Calculated properties

r2SCAN gives Cu2MgSiSe4 (Pmn21) an energy of formation of -0.64 eV per atom. r2SCAN+rVV10 predicts that rhombohedral Ba12CoHf10NbO36 (R3m, #160) has an energy of formation of -3.55 eV per atom. r2SCAN predicts that orthorhombic Ba3Zn2Ga4 (Cmmm, #65) has an energy of formation of -0.43 eV per atom. HSE06 gives antifluorite lithium telluride an energy of formation of -1.17 eV per atom. Measurements on it find a formation enthalpy of -355.64 kJ/mol (298.15 K). r2SCAN gives GeB2Te (I-42d) an energy of formation of 0.34 eV per atom. r2SCAN predicts that Al3B5 (R-3m) has an energy of formation of 0.10 eV per atom. r2SCAN predicts that orthorhombic MgGa2SnN4 (Pmn2_1, #31) has an energy of formation of -0.56 eV per atom. r2SCAN predicts that cubic TiW3Re4 (Im-3m, #229) has an energy of formation of -0.18 eV per atom. r2SCAN predicts that Ti2Nb3W5Si8N22 (P-6m2) has an energy of formation of -1.17 eV per atom. r2SCAN predicts that tetragonal Be4ZnSiC4 (P-4m2, #115) has an energy of formation of 0.24 eV per atom. r2SCAN+rVV10 gives Tl2Cd2ZnS4 (Ibam) an energy of formation of -0.64 eV per atom. r2SCAN predicts that triclinic B2O3NH3 (P1, #1) has an energy of formation of -1.58 eV per atom.